rev-vdW-DF2//r2SCAN+rVV10 run on Cu (111), bare, reaction Mo(cht)(CO)3 → Mo(cht)(CO)2* + CO* (Mo(cht)(CO)3 = tricarbonyl(cycloheptatriene)molybdenum), 0.88 nm² periodic slab model (remark: r2SCAN+rVV10 missed its lab check on barriers; a higher saddle may lie on the way; the adsorbed molecule has a nearly broken bond) finished: activation barrier (from the adsorbed state) = 0.38 eV
HSE run on monoclinic hafnium oxide (P2₁/c), substitutional Te on the O site, O site with 3 Hf ligands, mean bond length 2.08 Å, net spin moment 0 μB when the charge is 0 and 1 μB when it is -1 finished: mass-weighted displacement ΔQ between the charge states (0/-1) = 2.51 amu^½ Å, largest displacement of an atom between the charge states (0/-1) = 0.18 Å
HSE run on polar orthorhombic Hf₀.₅Zr₀.₅O₂ (space group Pca2_1) with 3.12% of the cations replaced by Y and 1.56% of the anions replaced by H, stress-free, Zr₁₆Hf₁₅YO₆₃H SQS supercell, one configuration (remark: not checked against measurements) finished: theoretical band gap (counting any defect levels) = 5.70 eV
HISS run on low-density a-InGaZnO₄ containing one V_O, ρ = 5.24 g cm⁻³, 168-atom cell, configuration 6, Fermi energy at the conduction band edge, ½O₂ reference (remark: a learned potential made the glass; not checked against measurements; corrected for the glass's own relaxation) finished: formation energy at the most stable site (charge +2) = 3.45 eV